We ran MS-PBEl on Ti4C2SbAs (P-6m2, No. 187) and found that its V/N is 14 Å³ per atom.